We ran r2SCAN on Cl at the [001] Σ13 (510) symmetric tilt grain boundary in fcc Cu (solute coverage of one atom per 0.98 nm²) (remark: this method missed its lab check) and found that its solute segregation energy to the lowest-energy site from a substitutional site in bulk Cu (negative if bound) is -1.40 eV.